ZrN (No. 225) (uniaxial tension along [111] superimposed on a constant hydrostatic pressure of 8 GPa, other stress components relaxed, stress and strain relative to the hydrostatic state) was studied in DFT-r2SCAN (remark: past the first instability in r2SCAN), where its H(ε = 22.5%) − H(ε = 0) in tension equals 582.6 meV atom⁻¹, its H(ε = 25%) − H(ε = 0) in tension equals 710.2 meV atom⁻¹, its H(ε = 27.5%) − H(ε = 0) in tension equals 847.4 meV atom⁻¹, its H(ε = 30%) − H(ε = 0) in tension equals 993.3 meV atom⁻¹, its H(ε = 32.5%) − H(ε = 0) in tension equals 1146.9 meV atom⁻¹ and its H(ε = 35%) − H(ε = 0) in tension equals 1307.4 meV atom⁻¹.